DFT results

Task: estimate the a mean-field microkinetic model on RPBE//rev-vdW-DF2 (worse than guessing on published processes) result for thermal atomic layer deposition of molybdenum on Mo(321) from bis(cyclopentadienyl)molybdenum dihydride with O<sub>2</sub> as the co-reactant (doses: 10 Pa for 2 s then 100 Pa for 10 s, with 5 s purges) (remark: this model missed its lab check; every site acts as a step edge in the model; the precursor already loosens a ligand as it lands; the model has no sink for the precursor's carbon, so any that stays limits growth; saturation is unsure, as dense layers rebuild the surface; etching; that may be false, as this functional puts deposition too far uphill; etching may be this functional's error).
Answer: net number of Mo atoms deposited per unit area per cycle at 400 °C -1.3 atoms/nm²

Q: What does a mean-field microkinetic model on RPBE//rev-vdW-DF2 (worse than guessing on published processes) give for thermally activated (plasma-free) ALD of Mo<sub>3</sub>Si on Mo<sub>3</sub>Si(110) with Si termination, half-cycles in the order Mo(C<sub>6</sub>H<sub>6</sub>)<sub>2</sub>, SiH<sub>4</sub> (doses: 10 Pa for 2 s then 100 Pa for 10 s, with 5 s purges) (remark: this model missed its lab check; the model has no sink for the precursor's carbon, so any that stays limits growth; no growth of Mo3Si; that may be false, as this functional puts deposition too far uphill)?
A: The net number of Mo atoms deposited per unit area per cycle at 100 °C is 0.00 atoms/nm², the net number of Si atoms deposited per unit area per cycle at 100 °C is 0.00 atoms/nm², the net number of Mo atoms deposited per unit area per cycle at 200 °C is 0.00 atoms/nm², the net number of Si atoms deposited per unit area per cycle at 200 °C is 0.00 atoms/nm², the net number of Mo atoms deposited per unit area per cycle at 300 °C is 0.00 atoms/nm² and the net number of Si atoms deposited per unit area per cycle at 300 °C is 0.00 atoms/nm².

Task: estimate the a mean-field microkinetic model on rev-vdW-DF2 (worse than guessing on published processes) result for thermal ALD of MoSi2 on Si-terminated tetragonal MoSi2(112) from Mo(C6H6)2, then SiH3Cl (doses: 10 Pa for 2 s then 100 Pa for 10 s, with 5 s purges) (remark: this model missed its lab check; the model has no sink for the precursor's carbon, so any that stays limits growth; some by-products' volatility is assumed; saturation is unsure, as dense layers rebuild the surface; self-limited growth, with solid SiC favoured).
Answer: net number of Mo atoms deposited per unit area per cycle at 300 °C 0.20 atoms/nm² and net number of Si atoms deposited per unit area per cycle at 300 °C 0.41 atoms/nm²